[r²SCAN+rVV10] non-crystalline Al2O3 with 7.2 surface OH groups per square nanometer, reaction [C5H9O2]* + MoO2Cl2 → Cl* + [C5H9O2]MoO2Cl* at a full inhibitor layer of pivalic acid (bound by tBuCOOH + OH* → C5H9O2* + H2O; 3.6 per nm²), A = 1.11 nm² per cell (remark: an unconfirmed saddle; one patch of a glass that a learned potential made; the slab has a lower form): Bader net atomic charge of the reacting Al at the saddle point = 2.58 e, Bader net atomic charge of the reacting O at the saddle point = -1.38 e, Bader net atomic charge of the reacting Mo at the saddle point = 2.46 e, Bader net atomic charge of the reacting Cl at the saddle point = -0.46 e